Simulation summary

monoclinic Co7Al3 (C2/m), (010) slab; r²SCAN; surface energy γ: 2.3 J/m²
orthorhombic Cs2AgVS4 (Fddd), (011) slab; r²SCAN; surface energy γ: 0.1 J/m²
orthorhombic La3Sn4 (Cmcm), (001) slab; r²SCAN; surface energy γ: 0.7 J/m²
fluorite-type SrCl2 (Fm-3m), (211) slab; r2SCAN+rVV10; surface energy γ: 0.5 J/m²
cubic Hf2TcPd (Fm-3m), (110) slab; r2SCAN+rVV10; surface energy γ: 2.3 J/m²
trigonal Co2Al (P-3m1), (10-10) slab; r²SCAN; surface energy γ: 2.5 J/m²
orthorhombic CsSrP (Pnma), (001) slab; r²SCAN; surface energy γ: 0.4 J/m²
hexagonal Ta3GeC2 (P6_3/mmc), (10-12) slab; r²SCAN; surface energy γ: 1.8 J/m²
monoclinic Mn4Fe3Al (Cm), (100) slab; r²SCAN; surface energy γ: 2.0 J/m²
monoclinic KAsSe2 (Cc), (11-1) slab; r²SCAN; surface energy γ: 0.2 J/m²
cubic Ba2NiWO6 (Fm-3m), (111) slab; r2SCAN+U+rVV10; surface energy γ: 1.3 J/m²
ZrRhZn (Cmcm), (001) surface; r²SCAN; surface energy γ: 1.8 J/m²